formula; space group; case; functional; atomic volume [A^3/atom]
Sr2MgSn2O7; P-42_1m, no. 113; -; SevenNet-0 (machine-learned potential); 17
Fe2Co2PtNi3; Pmm2, no. 25; -2.4% uniaxial deformation along [100]; EAM (force field); 11
CaCdGeP2; P6_3mc, no. 186; -2% uniaxial deformation along [11-20]; GGA-PBEsol; 22
ordered W0.5Mo0.5O3; C2/m, no. 12; -; SCAN; 13